{"compound": "rhombohedral ordered Mg0.5Zn0.5MnO3", "space_group": "R3, #146", "method": "r2SCAN+U", "size of the Zn NMR quadrupolar coupling CQ [MHz]": 9.62, "frequency of the uppermost Zn NQR line [MHz]": 2.89}
{"compound": "tetragonal Ca2Au3Ga4Sb", "space_group": "P-4m2, #115", "method": "r2SCAN", "size of the Sb NMR quadrupolar coupling CQ [MHz]": 262, "frequency of the uppermost Sb NQR line [MHz]": 78.7}